Simulation summary

| formula | space group | method | result |
|---|---|---|---|
| cubic rubidium borohydride | F-43m | HSE | calculated Eg^dir 7.41 eV |
| monoclinic LiNb3O9Zn | Cc | HSE | calculated Eg^dir 4.30 eV |
| rhombohedral BaNa4Sb2 | R-3m | HSE | calculated Eg^dir 1.44 eV |
| tetragonal AsMgNTh | P4/nmm | HSE | calculated Eg^dir 1.73 eV; density 7.16 g/cm^3 |